DFT results

| Crystal | Space group | Method | Result |
|---|---|---|---|
| La2NiPt3Al4 | P-4m2 | r²SCAN | resistivity–mean free path product along the worst axis 35.3 ×10⁻¹⁶ Ω m² |
| FeNb2Se4 | C2/m | r²SCAN | 3d orbital population per Fe atom (occupied states) 6.5; occupied Fe 3d band center relative to the Fermi level -3.05 eV; 4d orbital population per Nb atom (occupied states) 4.2; occupied Nb 4d band center relative to the Fermi level -2.69 eV; 4p orbital population per Se atom (occupied states) 4.5; occupied Se 4p band center relative to the Fermi level -3.76 eV |
| Sn6NbOF15 | Cc | r²SCAN | energy above hull (E_hull) 0.0 meV atom⁻¹; atomization energy per atom 4.43 eV atom⁻¹; ρ 4.52 g/cm^3; ΔEf with SOC -2.591 eV atom⁻¹ |
| C21H30CuF6Sb | R3 | r²SCAN+rVV10 | first-neighbor distance r(C–H) 1.08 Å; first-neighbor distance r(Sb–F) 1.89 Å; first-neighbor distance r(Cu–C) 2.14 Å |
| monoclinic Pb2MnSnBr8 | P2/m, #10 | r²SCAN+U+rVV10 | mean atomic volume 33.0 A^3/atom |
| tetragonal ScTa2Pt9 | P4/mmm, #123 | r²SCAN | average atomic basin volume of scandium from Bader analysis 9.3 Å^3; average atomic basin volume of tantalum from Bader analysis 11.8 Å^3; average atomic basin volume of platinum from Bader analysis 17.3 Å^3 |
| monoclinic La2AuGe3 | C2/m, #12 | r²SCAN | shear modulus of elasticity 49.4 GPa; E 123 GPa; Poisson's ratio ν 0.25; ρ 8.02 g/cm^3; K 78.7 GPa; universal anisotropy factor AU 0.62 |
| orthorhombic Sr2GeSbTe5 | Cmc21, #36 | r²SCAN+rVV10 | Te 5p partial density of states at the Fermi level per eV per Te atom 0.18 |